Computed values

*CH3OH → *CH3O + *H on Ru(0001) predosed with oxygen to 11.8 atoms nm⁻², 1.02 nm² of surface per periodic cell by harmonic transition-state theory on r²SCAN+rVV10//rev-vdW-DF2 (remark: the same calculation in rev-vdW-DF2 missed its lab check on clean surfaces' barriers) -> log10(k1/s⁻¹), forward step, T = 200 °C 0.0, log10(k1/s⁻¹), forward step, T = 300 °C 2.3, log10(k1/s⁻¹), forward step, T = 400 °C 3.9, log10 of the backward rate constant in site⁻¹ s⁻¹ at 300 °C and unit coverages 4.5, log₁₀ of the reaction probability per gas-surface collision at 300 °C, without blocking by the layer -6.4